ωB97M-V/SMD//B3LYP-D4 run on second transition state in the aqueous cleavage of the Si-Si bond of Si(SiH3)3-SiH3 (a cluster model of silicon) by NH2O⁻, 3 further explicit waters, etchant at 1 mol/L, associative path; at this point: Si-Si breaks finished: Si(central)–Si(leaving) Wiberg index = 0.09, IAO partial charge of the central Si = 0.47 e, leaving-silicon IAO charge = -0.27 e
ωB97M-V/SMD//B3LYP-D4 run on first transition state in the aqueous oxidation of the Si-Si bond of SiH(OH)-Si on an edge of a ten-atom cage cut from silicon and capped with H, as on a (100) face (a cluster model of silicon) by H2SO5, 3 further explicit waters, etchant at 1 mol/L, its parts already together, multistep oxidation; at this point: Si-O forms and 2 H transfers finished: Si(central)–Si(leaving) Wiberg index = 0.84, IAO partial charge of the central Si = 0.91 e, leaving-silicon IAO charge = -0.02 e, forming-bond Si–O Wiberg index = 0.46
ωB97M-V/SMD//B3LYP-D4 run on the first transition state in the aqueous cleavage of the Si-Si bond of Si(SiH3)F2-SiH3 (a cluster model of silicon) by HF2⁻, 2 further explicit waters, etchant at 1 mol/L, associative path; at this point: Si-F forms finished: Si(central)–Si(leaving) Wiberg index = 0.94, IAO partial charge of the central Si = 1.17 e, leaving-silicon IAO charge = 0.35 e, forming-bond Si–F Wiberg index = 0.17
ωB97M-V/SMD//B3LYP-D4 run on the intermediate in the aqueous cleavage of the Si-Si bond of Si(SiH3)F2-SiH3 (a cluster model of silicon) by HF2⁻, no further explicit waters, etchant at 1 mol/L, associative path; at this point: adduct finished: Si(central)–Si(leaving) Wiberg index = 0.92, IAO partial charge of the central Si = 1.21 e, leaving-silicon IAO charge = 0.32 e
ωB97M-V/SMD//B3LYP-D4 run on the intermediate in the aqueous oxidation of the Si-Si bond of SiH(SiH3)2-SiH3 (a cluster model of silicon) by HO2⁻, no further explicit waters, etchant at 1 mol/L, multistep oxidation; at this point: adduct finished: Si(central)–Si(leaving) Wiberg index = 0.92, IAO partial charge of the central Si = 0.39 e, leaving-silicon IAO charge = 0.33 e, Wiberg bond order (WBO) of the new silicon–oxygen bond = 0.40
ωB97M-V/SMD//B3LYP-D4 run on the first transition state in the aqueous oxidation of the Si-Si bond of Si(OH)3-SiH2SiH3 (a cluster model of silicon) by H2O2, 3 further explicit waters, etchant at 1 mol/L, multistep oxidation; at this point: Si-O forms and H transfer finished: Si(central)–Si(leaving) Wiberg index = 0.85, IAO partial charge of the central Si = 1.53 e, leaving-silicon IAO charge = 0.09 e, forming-bond Si–O Wiberg index = 0.36